DFT results

## film of Au(111) on ZrSiO4(101) (zircon type)
r²SCAN+rVV10 with HSE06 band edges results
electron barrier height: 3.74 eV

## film of Zn(0001) on YOF(0001) (rhombohedral oxyfluoride type)
r²SCAN+rVV10 with HSE06 band edges results
electron barrier height: 2.85 eV

## ScNi2(110) on an AlGaAs2(100) [zincblende (110)] substrate
r²SCAN+rVV10 with HSE06 band edges results
remark: this method failed a lab check: a barrier's change between two metals on one substrate
electron barrier height: 0.944 eV
hole barrier height: 0.806 eV

## Y3Ge4(001) on a Sb2S3(100) substrate
r²SCAN+rVV10 with HSE06 band edges results
remark: this method failed a lab check: a barrier's change between two metals on one substrate
electron barrier height: 0.116 eV
hole barrier height: 1.67 eV

## TiN(001) on InTaO4(010) (wolframite structure)
r²SCAN+rVV10 with HSE06 band edges results
electron barrier height: 1.27 eV

## Tl/GaSb(100) interface
r²SCAN with HSE06 band edges results
remark: this method failed a lab check: a barrier's change between two contacts on one III–V crystal; this method failed a lab check: a barrier's change between two nitrides or other such compounds on Si or Ge
electron barrier height: 0.507 eV
hole barrier height: 0.0306 eV

## VN(100) on a BP(100) substrate
r²SCAN+rVV10 with HSE06 band edges results
remark: this method failed a lab check: a barrier's change between two metals on one substrate
electron barrier height: 1.25 eV
hole barrier height: 0.702 eV

## hexagonal Co(0001) on a hexagonal CuI(0001)B substrate, lattice match 3
r²SCAN+rVV10 with HSE06 band edges results
remark: this method failed a lab check: a barrier's change between two metals on one substrate
electron barrier height: 1.97 eV
hole barrier height: 0.626 eV

## LaSe(100) on a BaO2(110) substrate, lattice match 2
r²SCAN+rVV10 with HSE06 band edges results
remark: this method failed a lab check: a barrier's change between two metals on one substrate
electron barrier height: 0.180 eV
hole barrier height: 3.68 eV

## Ho/BP(110) interface
r²SCAN with HSE06 band edges results
remark: this method failed a lab check: a barrier's change between two contacts on one III–V crystal; this method failed a lab check: a barrier's change between two nitrides or other such compounds on Si or Ge; 4f levels left out
electron barrier height: 1.28 eV
hole barrier height: 0.664 eV

## Cu(100) on a monoclinic Al2O3(100) substrate
r²SCAN+rVV10 with HSE06 band edges results
remark: this method failed a lab check: a barrier's change between two metals on one substrate
electron barrier height: 2.55 eV
hole barrier height: 4.08 eV
experiment: Cu on Al2O3 (amorphous): Schottky barrier for electrons 3.6 eV (ALD film on (100) Si, not crystallized, internal photoemission)

## AgMg(110) on Sr-ended SrHfO3(101) (orthorhombic perovskite structure)
r²SCAN+rVV10 with HSE06 band edges results
electron barrier height: 2.69 eV